SevenNet-0 (machine-learned potential) predicts that monoclinic indium silver oxide In<sub>3</sub>Ag<sub>5</sub>O<sub>4</sub> (C2/m, #12) has a cell volume per atom of 19.6 Å^3/atom.